Calculated properties

Q: What does harmonic transition-state theory on RPBE//rev-vdW-DF2 give for chlorine transfer to the surface (Al(CH3)2Cl* → Al(CH3)2* + Cl*) on Al-terminated RuAl(100) with an initial Al adatom density of 14.9 nm⁻² (1.07 nm² cell) (remark: the layer is metastable; may be too fast, as any rise to the separated fragments isn't counted)?
A: The log10(kf/s⁻¹) at 200 °C is 11.3, the log10(kf/s⁻¹) at 300 °C is 11.7, the log10(kf/s⁻¹) at 400 °C is 12.0 and the log10 γ at 300 °C, γ = reaction probability per gas-surface collision is -1.2.

Task: estimate the harmonic transition-state theory on optB88-vdW//rev-vdW-DF2 result for the reaction SiH2I2* → SiHI2* + H* on Si-terminated CoSi2(111) precovered with 3.4 (EtCp) per nm² (1.49 nm² cell) (remark: the same calculation in rev-vdW-DF2 missed its lab check on clean surfaces' barriers; the layer has a lower arrangement that the search missed; the barrier may be too low, as DFT didn't follow the whole path).
Answer: log10(kf/s⁻¹) at 200 °C -4.0, log10(kf/s⁻¹) at 300 °C -1.1, log10(kf/s⁻¹) at 400 °C 1.0 and log10 of the reactive uptake coefficient at 300 °C, excluding site blocking by the layer -12.8

Q: What does harmonic transition-state theory on optB88-vdW//rev-vdW-DF2 give for HCOOH* → COOH* + H*, Ir(111), 2.5 Me-amd nm⁻² precoverage (1.61 nm² cell, Me-amd: N,N'-dimethylacetamidinate) (remark: the same calculation in rev-vdW-DF2 missed its lab check on clean surfaces' barriers)?
A: The log10(kf/s⁻¹) at 200 °C is 4.0, the log10(kf/s⁻¹) at 300 °C is 5.3, the log10(kf/s⁻¹) at 400 °C is 6.2 and the log10 of the reverse rate constant in s⁻¹ at 300 °C, per site at unit coverages is 1.9.

Task: estimate the harmonic transition-state theory on RPBE//rev-vdW-DF2 result for scission of Al(CH3)BrCl* into AlBrCl* and CH3* on Al-terminated ZrAl3 (110) in the D0₂₃ (ZrAl3-type) structure.
Answer: log10(kf/s⁻¹) at 200 °C 8.4, log10(kf/s⁻¹) at 300 °C 9.0, log10(kf/s⁻¹) at 400 °C 9.5, log10 of the reverse rate constant in s⁻¹ at 300 °C, per site at unit coverages 10.3 and log10 γ at 300 °C, γ = reaction probability per gas-surface collision 0.0

Q: What does harmonic transition-state theory on RPBE//rev-vdW-DF2 give for Hf(NH)F4* + H* -> Hf(NH)F3* + HF* on Hf/N-terminated HfN (100) (remark: freeing the products takes more than this barrier; only an estimate, as no saddle converged; a reactant or product has no intact minimum)?
A: The common logarithm of the rate constant of the forward reaction in s⁻¹ per site, at 200 °C and unit coverages is -18.9, the common logarithm of the rate constant of the forward reaction in s⁻¹ per site, at 300 °C and unit coverages is -13.3 and the common logarithm of the rate constant of the forward reaction in s⁻¹ per site, at 400 °C and unit coverages is -9.3.

Q: What does harmonic transition-state theory on RPBE//rev-vdW-DF2 give for NH3* + I* → NH2* + HI* on Mo(111) (remark: the barrier may be too low, as DFT didn't follow the whole path; the saddle is mainly another motion than the bond's breaking)?
A: The common logarithm of the rate constant of the forward reaction in s⁻¹ per site, at 200 °C and unit coverages is -9.8, the common logarithm of the rate constant of the forward reaction in s⁻¹ per site, at 300 °C and unit coverages is -5.7, the common logarithm of the rate constant of the forward reaction in s⁻¹ per site, at 400 °C and unit coverages is -2.9 and the log10 of the reverse rate constant in s⁻¹ at 300 °C, per site at unit coverages is 10.2.

Q: What does harmonic transition-state theory on rev-vdW-DF2 give for the reaction AlH3(N(CH3)3)* → AlH3* + N(CH3)3* on Al/Co-terminated CoAl(110) precovered with 14.3 Al per nm² (0.91 nm² cell) (remark: this method missed its lab check on clean surfaces' barriers; may be too fast, as any rise to the separated fragments isn't counted)?
A: The log10(kf/s⁻¹) at 200 °C is 6.9, the log10(kf/s⁻¹) at 300 °C is 8.1, the log10(kf/s⁻¹) at 400 °C is 9.1 and the log10 γ at 300 °C, γ = reaction probability per gas-surface collision is 0.0.

Q: What does harmonic transition-state theory on rev-vdW-DF2 give for the elementary step CH3OH* + * → CH3O* + H* on Rh(100) (remark: this method missed its lab check on barriers)?
A: The log10(kf/s⁻¹) at 200 °C is 9.4, the log10(kf/s⁻¹) at 300 °C is 9.9, the log10(kf/s⁻¹) at 400 °C is 10.3, the log10 of the reverse rate constant in s⁻¹ at 300 °C, per site at unit coverages is 6.3 and the log10 γ at 300 °C, γ = reaction probability per gas-surface collision is -0.6.